Calculated properties

According to HSE06, an O atom (bonded to 2 Si at 1.60 to 1.63 Å with an angle of 154°; 4.2 Å from the defect's centre; 0.3 Å into the amorphous SiO2 from the interface) at a Si vacancy with added 3 H (charge -1; 3.3 Å into the Si from the interface) in a stack of model 3 of the SiO$_{2}$/Si(001) interface (remark: one small model of the interface) has a ground-state O partial charge from intrinsic atomic orbitals of -0.91 e. At the HSE06 level, an added O atom (bonded to 1 Al at 1.80 Å and 2 Ga at 1.90 to 1.92 Å; 1.1 Å into the Al0.25Ga0.75N from the interface at the N face (000-1) of Al0.25Ga0.75N) at an N dangling bond (backed by two Ga and one Al) with O in place of the N (charge 0; 1.1 Å into the Al0.25Ga0.75N from the interface at the N face (000-1) of Al0.25Ga0.75N) in a stack of SiO$_{2}$/Al$_{0.25}$Ga$_{0.75}$N structure with polar interfaces (remark: one small model of the interface) shows a ground-state O partial charge from intrinsic atomic orbitals of -0.78 e. According to HSE06, an O atom (bonded to 1 H at 0.97 Å, 1 Ga at 1.94 Å, 1 Zn at 2.06 Å and 1 In at 2.29 Å; bonded to the added H; 5.5 Å into the amorphous InGaZnO4 from the interface) at an O vacancy with added 2 H (charge +2; 5.1 Å into the amorphous InGaZnO4 from the interface) in a stack of amorphous HfO2 on amorphous InGaZnO4 (remark: one small model of the interface; includes a wider rearrangement of the stack; the passivant doesn't stay bonded at the defect) has a ground-state O partial charge from intrinsic atomic orbitals of -0.78 e. At the HSE06 level, an O atom (bonded to 3 Al at 1.72 to 1.87 Å; 3.0 Å from the defect's centre; 2.9 Å into the amorphous Al2O3 from the interface at the Ga face (0001) of GaN) at interstitial H (charge -1; 4.2 Å into the amorphous Al2O3 from the interface at the Ga face (0001) of GaN) in a stack of Al$_{2}$O$_{3}$ on (0001) GaN (remark: one small model of the interface; the glass has partly ordered) shows a ground-state O partial charge from intrinsic atomic orbitals of -0.91 e. According to HSE06, an O atom (bonded to 4 La at 2.25 to 3.15 Å; 6.3 Å from the defect's centre; 4.9 Å into the amorphous La2O3 from the other interface) at an O vacancy (charge +2; 3.5 Å into the amorphous La2O3 from the interface) in a stack of a-La$_{2}$O$_{3}$ on a-HfO$_{2}$ (remark: one small model of the interface; includes a wider rearrangement of the stack) has a ground-state O partial charge from intrinsic atomic orbitals of -0.69 e. According to HSE06, an O atom (bonded to 1 O at 1.47 Å and 2 Hf at 2.16 to 2.20 Å; bonded to the added O; 0.1 Å into the amorphous HfO2 from the interface) at interstitial O (charge 0; 0.4 Å into the amorphous In3GaZn2O8 from the interface) in a stack of amorphous HfO2 on amorphous In3GaZn2O8 (remark: one small model of the interface) has a ground-state O partial charge from intrinsic atomic orbitals of -0.46 e. According to HSE06, an O atom (bonded to 3 Al at 1.75 to 2.00 Å; 2.4 Å from the defect's centre; 3.0 Å into the amorphous Al2O3 from the interface) at an O vacancy with added 2 H (charge +4; 1.4 Å into the amorphous Al2O3 from the interface) in a stack of a-Al$_{2}$O$_{3}$ on a-SiO$_{2}$ (remark: one small model of the interface; includes a wider rearrangement of the stack; an unsure alignment; the passivant doesn't stay bonded at the defect) has a ground-state O partial charge from intrinsic atomic orbitals of -0.88 e. At the HSE06 level, an O atom (bonded to 1 Si at 1.60 Å and 1 In at 2.15 Å with an angle of 130°; 4.0 Å from the defect's centre; 0.5 Å into the amorphous SiO2 from the interface) at an O vacancy with 2 N in place of 2 O beside it (charge 0; 1.3 Å into the amorphous InGaZnO4 from the interface) in a stack of amorphous SiO2 on amorphous InGaZnO4 (model 2) (remark: one small model of the interface; includes a wider rearrangement of the stack; atoms move off their sites) shows a ground-state O partial charge from intrinsic atomic orbitals of -0.90 e.